## Ga2AlPSb2 (P3m1), neutral Sb vacancy (next to 3 Al and 1 Ga), 24-atom cell, from the pure elements
DFT-PBE results
ΔEf: 2.84 eV

## TiSiO4 (Cmmm), neutral Ti-on-Si antisite, 24-atom cell, from the pure elements
SevenNet-0+D3(BJ) (machine-learned potential) results
ΔEf: -0.53 eV